DFT results

## clean Ge(001)-(2×1), reaction SnCl4(g) → SnCl3* + Cl* (dissociative adsorption; the two halves go to neighbouring atoms of two dimers in one row) at whichever two nearby dimer atoms give the lowest path (bare Ge and bare Ge), in-plane supercell area 2.56 nm²
r2SCAN+rVV10 results
Sn-Ge bond length of the newly formed bond in the product: 2.67 Å
Cl-Ge bond length of the newly formed bond in the product: 2.21 Å